{"compound": "gaseous GaO(OH)", "system": "name: hydroxooxogallium", "method": "ωB97M-V//ωB97X-D3(BJ)", "O 2p weight in the excess-electron MO of the relaxed anion [%]": 48, "Ga 4s weight in the excess-electron MO of the relaxed anion [%]": 27, "Ga 4p weight in the excess-electron MO of the relaxed anion [%]": 13, "share of the attached electron's orbital in the relaxed anion not accounted for by the isolated atoms' occupied shells [%]": 8, "rms radius of the anion orbital holding the extra electron after geometry relaxation [Å]": 1.9}
{"compound": "the gas-phase dissociative electron attachment e⁻ + GeMe(SiH3) → GeMe⁻ + SiH3", "method": "PBE0-D3(BJ)//ωB97X-D3(BJ)", "remark": "not checked against measurements", "E_th (thermochemical, 0 K) [eV]": 1.52}
{"compound": "free-standing ZrO₂ slab (parent phase: tetragonal P42/nmc, orientation: (110), cation layers: 6)", "system": "orientation given for a 3.6 × 3.6 × 5.2 Å bulk cell, each surface carrying 1 adsorbed HF per 26 Å²", "method": "one-shot HSE06 on r2SCAN+rVV10 orbitals and geometries", "remark": "not checked against measurements; it may have no barrier to the lower form; sensitive to the arrangement of H; only metastable; the k-mesh can miss a band edge", "electron affinity (EA) based on the bulk conduction band edge, averaged over the top and bottom surfaces [eV]": 2.98}
{"compound": "cubic gold", "space_group": "Fm-3m, No. 225", "system": "[100] tensile deformation with full transverse and shear relaxation", "method": "DFT (r2SCAN)", "remark": "past the first instability in r2SCAN", "transverse strain perpendicular to the loading direction and to [010] at 25% tensile strain [%]": -6.6, "transverse strain perpendicular to the loading direction and to [010] at 27.5% tensile strain [%]": -6.9, "transverse strain perpendicular to the loading direction and to [010] at 30% tensile strain [%]": -7.1, "transverse strain perpendicular to the loading direction and to [010] at 32.5% tensile strain [%]": -7.3, "transverse strain perpendicular to the loading direction and to [010] at 35% tensile strain [%]": -7.5, "transverse strain perpendicular to the loading direction and to [010] at 37.5% tensile strain [%]": -7.7}
{"compound": "β-Si3N4(0001) with 6.0 OH and 6.0 NH per nm²", "system": "tetrakis(ethylmethylamido)hafnium adsorbed, 1.50 nm² cell, gas at 10 Pa", "method": "transition-state theory on r2SCAN+rVV10", "remark": "not checked against measurements; the slab has a lower form", "log10 of the equilibrium fractional coverage by the intact molecule at 250 °C, ignoring reactions": -6.3}
{"compound": "α-cristobalite SiO2(101) with 4.9 Cl per nm²", "system": "O atom (bonded to Si and Cl of the surface) of reacted atomic O (turned into ClO (with Cl from the slab, on Si)), coverage 0.61 per nm²", "method": "r2SCAN ΔSCF on r2SCAN+rVV10 geometries", "remark": "its lab check passed, but had no case like this; other products may be lower", "ΔBE_initial(O 1s) vs. substrate peak [eV]": 1.07}
{"compound": "bare Mo(110)", "system": "reaction Ru(tmm)(CO)3 → C7H5O3Ru* + H* (by C-H scission; Ru(tmm)(CO)3 = tricarbonyl(trimethylenemethane)ruthenium) at a full inhibitor layer of pyridine (bound by pyridine → C5H4N* + ½ H2; 4.6 per nm²), less one molecule per cell,, 1.54 nm² cell, gas at 10 Pa", "method": "transition-state theory on r2SCAN+rVV10", "remark": "not checked against measurements; the inhibitors move aside, over an unknown barrier; with estimated vibrations", "Arrhenius activation energy E_a with the adsorbed state as initial state, T = 250 °C [eV]": 0.92, "log10(ν / s⁻¹) of the reaction out of the adsorbed state at 250 °C": 10.6, "log10 of the rate constant from the adsorbed state in s⁻¹ at 250 °C": 1.8, "log k_b (base 10, backward reaction, s⁻¹) at 250 °C": 0.9, "log10 of the probability of reaction per gas-surface collision at 250 °C": -11.2}
{"compound": "rhombohedral IGZO", "space_group": "R3m, No. 160", "system": "Mn_Zn", "method": "r2SCAN with HSE06 band edges", "remark": "this method missed its lab check", "highest stable defect charge state [e]": 3, "minimum stable charge q_min [e]": 0.00}